Calculated properties

hydroxylated α-cristobalite SiO₂(101) (single silanols, 4.9 OH/nm²), band of the Si-O stretch of O bonded to Mo and Si (mixed with the bend of OH bonded to Si; one mode per cell) at the reacting site after the step O-H* + Mo(NMe2)4 → O-Mo(NMe2)3* + HNMe2, computational cell 1.6 nm² in area | rev-vdW-DF2 (remark: the product may have lower forms) | bond length averaged over the stretching bonds: 1.610 angstrom